| crystal | symmetry | functional | result |
|---|---|---|---|
| Co6PdPtNi | Cm | PET-OMat-S (machine-learned potential) | shear modulus (Hill average) 84.92 GPa; Young's modulus (Hill average) 217.4 GPa; highest zone-centre vibration of the computed cell 249.8 cm⁻¹; energy of mixing from Co6Pt2Ni and Co6Pd2Ni in the C2/m structure -0.837 meV/atom; Poisson's ratio (Hill average) 0.280; longitudinal speed of sound in a polycrystal 5.028 km/s |
| Y₃CuAl₃ | No. 2 | r2SCAN meta-GGA | lattice constant a 4.406 Å; lattice constant b 5.817 Å; lattice constant c 13.65 Å |